DFT results

With MS1, we obtain for rhombohedral TiIr₃ (space group R3̄m) a N(E) within ~0.4 eV of EF of 0.704 states/eV per atom. With HISS+SOC, we obtain for trigonal Re₃SnS₆Se₂ (space group P3m1) a N(E) within ~0.4 eV of EF of 0.314 states/eV per atom. Calculations on Y4HfZrN6 (space group C2/m) with HSE06 yield a N(E) within ~0.4 eV of EF of 0.161 states/eV per atom. Calculations on tetragonal Ba₂Ca₆ZnAg₃ (space group I4mm) with HSE06 yield a N(E) within ~0.4 eV of EF of 0.743 states/eV per atom and an energy relative to the composition-weighted average of BaCa₃Zn₂ and BaCa₃Ag₂ in their P4mm forms of 2.751 meV per atom. With r2SCAN, we obtain for Mn4ZnGa3Ge4 (space group Amm2) a N(E) within ~0.4 eV of EF of 0.456 states/eV per atom, a spin polarisation of the electronic states near the Fermi level of -23.69 %, a maximum zone-centre phonon frequency ω_max of the modelled cell of 269.4 cm^-1, a largest local magnetic moment (spin contribution) of 3.416 μB and an energy relative to the composition-weighted average of MnGaGe and MnZnGe in their I4/mmm forms of -1.409 meV per atom. With AM05, we obtain for monoclinic La₂NiPtZn (space group Cm) a N(E) within ~0.4 eV of EF of 0.752 states/eV per atom. With SOGGA, we obtain for monoclinic Ga₄Al₂N₄SbP (space group Cm) (-1.5% biaxial strain in the (100) plane) a N(E) within ~0.4 eV of EF of 0.157 states/eV per atom, a total energy per atom referenced to zero strain of 6.087 meV per atom and a mean biaxial stress (tension positive) of -4.561 GPa. Calculations on CaAgSn (space group C2) with MS2 yield a N(E) within ~0.4 eV of EF of 0.324 states/eV per atom. With r2SCAN, we obtain for ZrMn2B4 (space group Imm2) a N(E) within ~0.4 eV of EF of 0.335 states/eV per atom, a spin polarisation of the electronic states near the Fermi level of 13.92 %, a maximum zone-centre phonon frequency ω_max of the modelled cell of 960.1 cm^-1, a largest local magnetic moment (spin contribution) of 2.721 μB and an energy relative to the composition-weighted average of Zr₃B₄ and Mn₃B₄ in their Immm forms of 140.0 meV per atom. With vdW-DF2, we obtain for Sn2Te2Se (space group C2/m) a N(E) within ~0.4 eV of EF of 0.670 states/eV per atom. Calculations on monoclinic Sr₂ZnCd₃Al₂Si₂ (space group C2) with mBEEF yield a N(E) within ~0.4 eV of EF of 0.233 states/eV per atom. Calculations on Ta3Ag2Au (space group C2/m) with r2SCAN yield a N(E) within ~0.4 eV of EF of 0.775 states/eV per atom, an arithmetic mean of the Voigt and Reuss shear moduli of 65.21 GPa, a Young's modulus (Voigt–Reuss–Hill average) of 175.1 GPa, a maximum zone-centre phonon frequency ω_max of the modelled cell of 175.9 cm^-1, an energy relative to the composition-weighted average of TaAu and TaAg in their P4/mmm forms of -13.51 meV per atom and a Poisson's ratio νH in the Hill approximation of 0.342.